Simulation summary

Task: estimate the r²SCAN+rVV10 result for one H2 molecule in amorphous In2O3 (at one cell's bottleneck, in a ring of 3 In and 3 O atoms, centred 1.81 Å from the nearest atom of the undisturbed glass, closest contact H to O 1.71 Å) (remark: not checked against measurements; a learned potential made the glass; for the intact gas, which may also react with the glass; the barrier is only a lower bound for its path).
Answer: permeation energy barrier ΔE_perm (top of the easiest pathway through the glass, with the free gas as zero) 2.40 eV, migration barrier from the lowest-energy site to the highest saddle point on the most favorable path through the glass 1.86 eV and change in the permeation barrier due to zero-point motion 0.21 eV

Q: What does RPBE//rev-vdW-DF2 give for the reaction AlCl3* → AlCl2* + Cl* on Al/Sc-terminated Al3Sc(111) precovered with 3.0 (Cp) per nm² (slab cell with a surface area of 2.03 nm²) (remark: the surface itself rearranges; the saddle has no imaginary mode on a rigid slab; may include a further rebuilding of the surface)?
A: The intrinsic activation energy of the surface step, from the adsorbed reactant is 0.57 eV.